r2SCAN+rVV10 run on bilayer of boron phosphide on MoSSe (Se-Mo-S from the bottom) with its upper layer shifted 1/6 of the cell's long diagonal from AbA Ac stacking, sites lettered from the bottom, anions in capitals, strained to a common lattice, AbA Ba is at 1/3 (remark: not checked against measurements) finished: energy vs. the AbA Ba stacking = 12.52 meV per unit cell, interlayer separation measured between the facing planes of atoms = 3.620 Å, electrostatic potential jump from the vacuum below to the vacuum above = -605.8 mV
r2SCAN+rVV10 run on bilayer of boron phosphide on WSSe (S-W-Se from the bottom) in AbA Cb stacking, sites lettered from the bottom, anions in capitals, strained to a common lattice (remark: not checked against measurements) finished: energy vs. the AbA Ba stacking = -20.82 meV per unit cell, interlayer separation measured between the facing planes of atoms = 3.495 Å, electrostatic potential jump from the vacuum below to the vacuum above = 849.8 mV, interlayer shear mode frequency in the rigid-layer approximation = 25.5 1/cm, rigid-layer breathing mode frequency = 52.7 1/cm, areal density of electrons transferred from the bottom to the top layer = -5.74 ×10¹² cm⁻²